Calculated properties

Crystal & Case & Functional & Remark & Result \\
\hline
InGaZnO$_{4}$ (amorphous, low density, 5.24 g/cm³) & O atom (of those within 4 Å) whose 1s level changes most at an O vacancy holding two H (charge 0) & DFT-r2SCAN & such values missed their lab check; a learned potential made the glass; some sites include a lasting rearrangement of the glass & mean absolute ¹⁷O NQCC (C_Q) of 9 oxygen sites 3.50 MHz; smallest absolute ¹⁷O NQCC (C_Q) of 9 oxygen sites 1.13 MHz; max abs(C_Q) of ¹⁷O over 9 sites 4.94 MHz; variability (1 SD) in the magnitude of the ¹⁷O QCC (C_Q) across 9 sites 1.36 MHz \\
amorphous In-Ga-Zn oxide (In:Ga:Zn = 1:1:4) & O atom (of those within 4 Å) whose 1s level changes most at interstitial H (charge -1) & DFT-r2SCAN & such values missed their lab check; a learned potential made the glass; some sites include a lasting rearrangement of the glass; most sites probably have a lower form & mean absolute ¹⁷O NQCC (C_Q) of 24 oxygen sites 3.38 MHz; smallest absolute ¹⁷O NQCC (C_Q) of 24 oxygen sites 0.94 MHz; max abs(C_Q) of ¹⁷O over 24 sites 4.90 MHz; variability (1 SD) in the magnitude of the ¹⁷O QCC (C_Q) across 24 sites 1.09 MHz; ¹⁷O C_Q magnitude (mean of the 3 sites with 1 Ga and 3 Zn neighbors) 2.57 MHz; average of abs(C_Q) for oxygen-17 over the 3 sites where it is bound to 1 In, 1 Ga and 1 Zn 4.51 MHz \\